Calculated properties

When the NCO⁻ + Si(NCO)2 fragmentation channel in DEA to gaseous Si(NCO)3 is calculated with ωB97M-V//ωB97X-D3(BJ) (remark: not checked against measurements), the thermodynamic threshold (T = 0 K) is -0.39 eV.

When the gas-phase dissociative ionization e⁻ + Ti(NHMe)4 → Ti(NHMe)3 + NHMe⁺ (rearranged) + 2 e⁻ is calculated with r²SCAN-D4//ωB97X-D3(BJ) (remark: not checked against measurements), the thermodynamic threshold (T = 0 K) is 9.63 eV.